We ran r2SCAN on the zirconium rhodium gallium germanide Zr3RhGa3Ge2 (space group P-62m) and found that its gallium 4p occupation number per atom is 2.2, its barycentre of the filled part of the Ga 4p band referenced to the Fermi energy is -4.23 eV, its germanium 4s occupation number per atom is 1.2, its barycentre of the filled part of the Ge 4s band referenced to the Fermi energy is -9.83 eV, its germanium 4p occupation number per atom is 2.9 and its barycentre of the filled part of the Ge 4p band referenced to the Fermi energy is -3.97 eV. When Cs2MoI2Cl4 (space group I4/mmm) is calculated with r2SCAN+U+rVV10, the avg. spin mag. moment per Mo (own + induced) is 2 μ_B.